DFT results

According to a search for hops corrected in HSE06 (with a learned potential, which alone relaxed some or all structures), cubic perovskite KPaO3 (ion: O, by: vacancy, directions: 3) has a migration barrier for O by vacancies in all three directions, by HSE06 of 0.66 eV.

According to a search for hops corrected in HSE06 (with a learned potential, which alone relaxed some or all structures), HoCrO3 in Pnma (ion: O, by: vacancy, directions: 3) (remark: here with no correction for the supercell's size) has a migration barrier for O by vacancies in all three directions, by HSE06 of 1.16 eV.

At the a search for hops corrected in HSE06 (with a learned potential, which alone relaxed some or all structures) level, pyrochlore Nd2Zr2O7 (remark: here with no correction for the supercell's size) shows a migration barrier for O by vacancies in all three directions, by HSE06 of 0.70 eV.

At the a search for hops corrected in HSE06 (with a learned potential, which alone relaxed some or all structures) level, orthorhombic La2CoO4 in Cmce (ion: O, by: vacancy, directions: 3) (remark: here with no correction for the supercell's size) shows a migration barrier for O by vacancies in all three directions, by HSE06 of 1.22 eV.

At the HSE06 (on a learned potential's structures, which DFT didn't relax again where its forces were small, with any size correction from that potential's own relaxations, and in HSE06's lattice) level, wolframite-type ScTaO4 in P2/c (remark: here with no correction for the supercell's size) shows a migration barrier for O by vacancies in all three directions, by HSE06 of 1.95 eV.

According to HSE06 (on a learned potential's structures, which DFT didn't relax again where its forces were small, with any size correction from that potential's own relaxations, and in HSE06's lattice), MgSn(BO3)2 in R-3 (remark: here with no correction for the supercell's size) has a migration barrier for O by vacancies in all three directions, by HSE06 of 1.25 eV.

According to a search for hops corrected in HSE06 (with a learned potential, which alone relaxed some or all structures), Mn2V3O8 in C2/m (remark: here with no correction for the supercell's size) has a migration barrier for O by vacancies in all three directions, by HSE06 of 1.79 eV.

According to HSE06 (on a learned potential's structures, which DFT didn't relax again where its forces were small, with any size correction from that potential's own relaxations, and in HSE06's lattice), Ba2La4CuPtO10 in Cmmm (remark: here with no correction for the supercell's size) has a migration barrier for O by vacancies in all three directions, by HSE06 of 1.15 eV.